First-principles data

| Compound | Symmetry | Method | Bulk modulus [GPa] | expt. |
|---|---|---|---|---|
| Y5SnSe4 | I4/m | r2SCAN+rVV10 | 78 | - |
| YSc$_{5}$Pd$_{6}$ | Cmmm, no. 65 | DFT (r2SCAN) | 115 | - |
| C$_{6}$H$_{15}$NO$_{8}$ | P2$_{1}$, no. 4 | r2SCAN+rVV10 | 24 | - |
| Ag$_{2}$Sn$_{2}$Bi | P4/mbm, no. 127 | DFT (r2SCAN) | 63 | - |
| Sr$_{4}$GaGe$_{3}$ | Pmm2, no. 25 | DFT (r2SCAN) | 40 | - |
| Ni3Ge2 | Pmma | DFT (r2SCAN) | 176 | - |
| Mn2Ga2Sn | C2/m | DFT (r2SCAN) | 63 | - |
| SrLaCoO$_{4}$ | Cmcm, no. 63 | r2SCAN+U | 162 | - |
| KAlSi3O8 | P-1 | DFT (r2SCAN) | 64 | bulk modulus = 55.4 GPa (microcline, single crystal, 298 K, adiabatic) |
| Rb$_{2}$SeCl$_{6}$ | Fm-3m, no. 225 | r2SCAN+rVV10 | 19 | - |
| La$_{2}$GaAl$_{2}$ | C2/m, no. 12 | DFT (r2SCAN) | 49 | - |
| AgPt(SO4)2 | C2/m | DFT (r2SCAN) | 50 | - |